Simulation summary

With PBEsol, we obtain for a neutral S-site vacancy (v_{S}) (site 2 of 5) in V2W2S5Te3 (space group Cm, no. 8) (pure-element reservoirs, 24-atom supercell) (remark: doubtful: it includes the strain energy of another functional's geometry) a formation energy E_f of 3.60 eV.

Calculations on a neutral Cu interstitial (Cu_{i}) in Al5InN6 (space group Cm, no. 8) (pure-element reservoirs, 36-atom supercell) with SevenNet-l3i5 (machine-learned potential) yield a formation energy E_f of 4.26 eV.